With rev-vdW-DF2, we obtain for a bismuth dopant on a tungsten site (Bi_W) in MoWSeTe₃ (P3m1) (1-in-4 replacement) a cell parameter a of 3.491 Å, a length of lattice vector c of 14.44 Å, an average distance from the dopant site to its 6 nearest neighbors of 3.084 Å and a ΔV_atom/V_atom of 5.323 %.
With PBE+D3(BJ), we obtain for TiZr₂SSe₅ (Cm) a cell parameter a of 13.47 Å, a lattice constant b of 3.641 Å, a length of lattice vector c of 8.632 Å, a theoretical density of 5.346 g cm⁻³, an average nearest-neighbor distance ⟨d_NN⟩ of 2.572 Å and a conventional unit cell angle β of 105.3 degrees.
Calculations on Sn₃Ge₃Se₃TeS₂ (Amm2) with GGA-PBEsol yield a formation energy from the elements of -0.28 eV atom⁻¹.
Calculations on In₅PAs₃Sb (R3m) with PBE+D3(BJ) (remark: doubtful: it includes the strain energy of another functional's geometry) yield a formation energy from the elements of -0.11 eV atom⁻¹.
Calculations on a neutral vacancy on the sulfur sublattice (V_S) (site 1 of 4) in Cd₃ZnS₄ (Cm) (32-site supercell, all Δμ = 0 relative to the elemental phases) with GGA-PBEsol yield a defect formation energy of 2.76 eV.
Calculations on InAlB₂N₄ (Cm) with r²SCAN yield an average distance between Al and its 4 nearest neighbours of 1.878 Å and an average distance between In and its 4 nearest neighbours of 2.181 Å.
Calculations on NiRuSi₄ (101) (P4/mmm) (9.5 Å thick film) with GGA-PBEsol yield a WF of 5.04 eV.
Calculations on LiCaMg3B3N6 (R-3m) with rev-vdW-DF2 (remark: doubtful: it includes the strain energy of another functional's geometry) yield a ΔE_mix vs. Im3̄m LiCa₄B₃N₆ and Im3̄m LiMg₄B₃N₆ of -27.34 meV atom⁻¹.
Calculations on a neutral Si vacancy (site 3 of 6) in Ge2Si3 (Imm2) (30-atom cell, Ge-rich) with MACE-MPA-0 (machine-learned potential) yield a defect formation energy of 2.42 eV.
Calculations on a neutral vacancy on the tin sublattice (V_Sn) in CdSnSeTe (R3m) (supercell of 28 atoms) with r²SCAN yield a DOS within ~0.4 eV of E_F of 0.253 states/eV per atom.
Calculations on FeNaCs₂F₆ (110) (Fm3̄m) (9.2 Å thick film) with GGA-PBEsol yield an average nearest-neighbor distance ⟨d_NN⟩ of 2.185 Å, a slab thickness between the outermost nuclei of 8.732 Å and a shortest interatomic distance of 1.884 Å.
Calculations on B2 CoFe (Pm-3m) with LDA yield a magnetization M of 2.23 μB per atom. Measurements on CoFe (Pm-3m) find a saturation moment per atom of 2.5 μB (0 K).
Calculations on a lead dopant on an indium site (Pb_In) in InScYN₃ (P3m1) (1-in-4 replacement) with HSE (remark: doubtful: the run may have ended in a false, metastable or unconverged electronic or spin state) yield a calculated widest DOS gap near the Fermi level E_F of 1.253 eV, a calculated energy separation between the highest filled and lowest empty states of 0.000 eV, a net spin magnetic moment per cell of 0.000 μ_B and a largest atomic spin magnetic moment of 0.000 μ_B.
With GGA-PBEsol, we obtain for BiInNi₂ (100) (Pmn2₁) (6.0 Å thick film) a surface formation energy of 1.09 J/m^2.
Calculations on a bromine dopant on a selenium site (Br_Se) (site 1 of 2) in Zn₃SSe₂ (P3m1) (1-in-8 replacement) with MACE-MPA-0 (machine-learned potential) yield a substitutional energy of 0.35 eV.
With GGA-PBEsol, we obtain for a neutral vacancy on the phosphorus sublattice (V_P) in SnZnAsP (Cc) (32-site supercell, all Δμ = 0 relative to the elemental phases) a defect formation energy of 1.64 eV.
Calculations on W2Ga5 (P4/mbm) with GGA-PBEsol yield a cell parameter a of 9.078 Å, a length of lattice vector c of 2.702 Å, a theoretical density of 10.68 g cm⁻³, an average nearest-neighbor distance ⟨d_NN⟩ of 2.683 Å and a shortest interatomic distance of 2.675 Å. In experiments on it, a = 8.948, c = 2.674 Å (Hg5Mn2 type, tetragonal, synthesised at 77 kbar).
With AM05, we obtain for a bismuth dopant on a silicon site (Bi_Si) (site 2 of 2) in silicon(IV) oxide (SiO₂) (I4̄m2) (x_Bi = 20%) a calculated widest DOS gap near the Fermi level E_F of 3.841 eV and a calculated energy separation between the highest filled and lowest empty states of 0.238 eV. Measurements on undoped SiO2 (phase not stated) find a band gap of 9.0 eV (300 K).
Calculations on TiVCN (112̄0) (R3m) (4.4 Å thick film) with vdW-DF2 (remark: doubtful: it includes the strain energy of another functional's geometry) yield a surface formation energy of 2.53 J/m^2.
Calculations on ScYLa₂O₆ (Pm) with MACE-MPA-0 (machine-learned potential) yield a K_0 of 79 GPa.
With PBEsol+U, we obtain for the (10-10) surface of RbFeMo2O8 (P-3m1) (9.7 Å film) (remark: doubtful) an electron affinity (EA) of 4.19 eV.
With B3LYP, we obtain for a neutral vacancy on the silicon sublattice (V_Si) (site 3 of 5) in GeSi₅C₆ (P3m1) (supercell of 48 atoms) (remark: doubtful) a calculated widest DOS gap near the Fermi level E_F of 1.358 eV.
With GGA-PBE, we obtain for Zn3CdSe2STe (Pmm2) a m_e* of 0.09 m_e.
With GGA-PBEsol, we obtain for a 2D slab of cobalt dibromide (CoBr₂) a magnetization M of 1.00 μB per atom.
With WC, we obtain for the (100) surface of SnSi2CGe2 (Imm2) (3.8 Å film) an E_vac − E_VBM of 4.86 eV.
Calculations on a niobium dopant on a molybdenum site (Nb_Mo) in a sheet of zirconium(IV) molybdate (ZrMo₂O₈) (x_Nb = 25%) with GGA-PBEsol (remark: doubtful: the cells may differ in a second way, such as a distortion that only some of them made, so their differences needn't come from the stated change) yield a largest atomic spin magnetic moment of 0.603 μ_B.
With LDA, we obtain for a neutral germanium self-interstitial (Geᵢ) in Si₄GeC₃ (P4̄3m) (32-site supercell, all Δμ = 0 relative to the elemental phases) (remark: doubtful: it includes the strain energy of another functional's geometry) a defect formation energy of 2.73 eV.
With GGA-PBEsol, we obtain for a neutral vacancy on the antimony sublattice (V_Sb) in AlIn₂As₂Sb (P3m1) (24-site supercell, all Δμ = 0 relative to the elemental phases) (remark: doubtful) a defect formation energy of 1.68 eV.
With RPBE, we obtain for Y₂CaTe₂Se₂ (P2/m) a mean atomic volume of 33.2 A^3/atom.
Calculations on a neutral iron self-interstitial (Feᵢ) in Ga₄FeAgSe₈ (C2) (28-site supercell, all Δμ = 0 relative to the elemental phases) with GGA-PBE yield a defect formation energy of 0.07 eV.
Calculations on Hf₂SrBaO₆ (I4̄2m) with PBE0@PBE yield a calculated band-gap energy of 6.34 eV.
With GGA-PBEsol, we obtain for a neutral Mo-on-Zr antisite in C15 ZrMo2 (Fd-3m) (24-atom cell) a DOS within ~0.4 eV of E_F of 0.709 states/eV per atom.